Calculated properties

Formula & Symmetry & Case & Theory & Remark & Result \\
\hline
Ag$_9$BS$_6$ & P1 & p-type carriers & r2SCAN + SOC & The undoped crystal's own electrons and holes change the coefficient by 10 μV/K or more up to 10¹⁸ per cm³ at 600 K and up to 10¹⁹ at 900 K, and the second set's often at heavier doping and lower temperature too. Those values, of which some even have their sign reversed, hang on the gap, and on giving electrons and holes the same relaxation time. r2SCAN usually makes a gap too narrow. HSE06 gives these bands a gap of 1.17 eV & S at carrier concentration 1e+18 cm⁻³ and T = 900 K -274 uV/K; S at carrier concentration 1e+19 cm⁻³ and T = 900 K 263 uV/K; S at carrier concentration 1e+20 cm⁻³ and T = 900 K 374 uV/K; S at carrier concentration 1e+21 cm⁻³ and T = 900 K 187 uV/K \\
wurtzite InN & P63mc & holes & r2SCAN + SOC & The undoped crystal's own electrons and holes change the coefficient by 10 μV/K or more up to 10¹⁹ per cm³ at 300 K, up to 10²⁰ at 600 K and up to 10²⁰ at 900 K, and the second set's often at heavier doping and lower temperature too. Those values, of which some even have their sign reversed, hang on the gap, and on giving electrons and holes the same relaxation time. r2SCAN usually makes a gap too narrow. HSE06 gives these bands a gap of 0.68 eV & S at carrier concentration 1e+18 cm⁻³ and T = 900 K -81 uV/K; S at carrier concentration 1e+19 cm⁻³ and T = 900 K -52 uV/K; S at carrier concentration 1e+20 cm⁻³ and T = 900 K 221 uV/K; S at carrier concentration 1e+21 cm⁻³ and T = 900 K 182 uV/K \\
HgZn$_2$S$_3$ & Fdd2 & p-type carriers & HSE06 + SOC & - & S at carrier concentration 1e+18 cm⁻³ and T = 900 K 721 uV/K; S at carrier concentration 1e+19 cm⁻³ and T = 900 K 522 uV/K; S at carrier concentration 1e+20 cm⁻³ and T = 900 K 326 uV/K; S at carrier concentration 1e+21 cm⁻³ and T = 900 K 145 uV/K \\
Li$_3$AuS$_2$ & Ibam & p-type carriers & HSE06 + SOC & - & S at carrier concentration 1e+18 cm⁻³ and T = 900 K 640 uV/K; S at carrier concentration 1e+19 cm⁻³ and T = 900 K 443 uV/K; S at carrier concentration 1e+20 cm⁻³ and T = 900 K 256 uV/K; S at carrier concentration 1e+21 cm⁻³ and T = 900 K 98 uV/K \\
TlC$_3$H$_2$Se & P-1 & p-type carriers & HSE06 + SOC & - & S at carrier concentration 1e+18 cm⁻³ and T = 900 K 709 uV/K; S at carrier concentration 1e+19 cm⁻³ and T = 900 K 511 uV/K; S at carrier concentration 1e+20 cm⁻³ and T = 900 K 314 uV/K; S at carrier concentration 1e+21 cm⁻³ and T = 900 K 125 uV/K \\
KSbP2S6 & P21 & holes & HSE06 + SOC & - & S at carrier concentration 1e+18 cm⁻³ and T = 900 K 779 uV/K; S at carrier concentration 1e+19 cm⁻³ and T = 900 K 581 uV/K; S at carrier concentration 1e+20 cm⁻³ and T = 900 K 384 uV/K; S at carrier concentration 1e+21 cm⁻³ and T = 900 K 195 uV/K \\
CaMg$_3$O$_4$ & Cmmm & p-type carriers & r2SCAN + SOC & - & S at carrier concentration 1e+18 cm⁻³ and T = 900 K 815 uV/K; S at carrier concentration 1e+19 cm⁻³ and T = 900 K 617 uV/K; S at carrier concentration 1e+20 cm⁻³ and T = 900 K 421 uV/K; S at carrier concentration 1e+21 cm⁻³ and T = 900 K 237 uV/K \\
La$_3$AsS$_6$ & Cmc2$_1$ & electron carriers & r2SCAN + SOC & - & S at carrier concentration 1e+18 cm⁻³ and T = 900 K -742 uV/K; S at carrier concentration 1e+19 cm⁻³ and T = 900 K -544 uV/K; S at carrier concentration 1e+20 cm⁻³ and T = 900 K -346 uV/K; S at carrier concentration 1e+21 cm⁻³ and T = 900 K -150 uV/K \\
LiReO$_2$F$_4$ & P-42$_1$m & p-type carriers & r2SCAN + SOC & The holes are so heavy that they may hop rather than move in bands, which the calculation assumes & S at carrier concentration 1e+18 cm⁻³ and T = 900 K 863 uV/K; S at carrier concentration 1e+19 cm⁻³ and T = 900 K 664 uV/K; S at carrier concentration 1e+20 cm⁻³ and T = 900 K 466 uV/K; S at carrier concentration 1e+21 cm⁻³ and T = 900 K 264 uV/K \\
tetragonal yttrium oxyfluoride & - & electron carriers & HSE06 + SOC & - & S at carrier concentration 1e+18 cm⁻³ and T = 900 K -705 uV/K; S at carrier concentration 1e+19 cm⁻³ and T = 900 K -509 uV/K; S at carrier concentration 1e+20 cm⁻³ and T = 900 K -327 uV/K; S at carrier concentration 1e+21 cm⁻³ and T = 900 K -192 uV/K \\
pyrochlore lanthanum stannate & - & electron carriers & HSE06 + SOC & - & S at carrier concentration 1e+18 cm⁻³ and T = 900 K -501 uV/K; S at carrier concentration 1e+19 cm⁻³ and T = 900 K -305 uV/K; S at carrier concentration 1e+20 cm⁻³ and T = 900 K -130 uV/K \\
Y$_2$SeS$_2$ & Immm & electron carriers & r2SCAN + SOC & - & S at carrier concentration 1e+18 cm⁻³ and T = 900 K -606 uV/K; S at carrier concentration 1e+19 cm⁻³ and T = 900 K -409 uV/K; S at carrier concentration 1e+20 cm⁻³ and T = 900 K -227 uV/K; S at carrier concentration 1e+21 cm⁻³ and T = 900 K -111 uV/K \\